[r²SCAN+rVV10] Cu2HgSe2 (P-4m2): ρ = 7.61 g/cm3, energy above the lowest-energy combination of other phases = 107 meV per atom, E_coh per atom = 2.97 eV atom⁻¹, density of states at the Fermi energy = 0.21 per eV per atom